isolated slab with 8 metal-atom layers built from bulk ferroelectric Pca21 Hf0.5Zr0.5O2 in the (101) orientation, polar axis: c, ordering: alternate Hf and Zr planes, adsorbate loading per face: 4 H2O per 37 Å² | r²SCAN+rVV10 (remark: not checked against measurements; it may have no barrier to the lower form; only metastable) | relaxation of the metal-layer spacing d_7,8 compared with the bulk crystal (first layer on the positive side of the polarization) 1.5 %
a free-standing (101) film of 8 cation layers cut from polar orthorhombic (Pca21) ZrO2, polar axis c, with 2 × (F⁻ added on the positive face and O replaced by F on the negative face) per 37 Å² cell | r²SCAN+rVV10 (remark: not checked against measurements) | relaxation of the metal-layer spacing d_7,8 compared with the bulk crystal (first layer on the positive side of the polarization) -7.7 %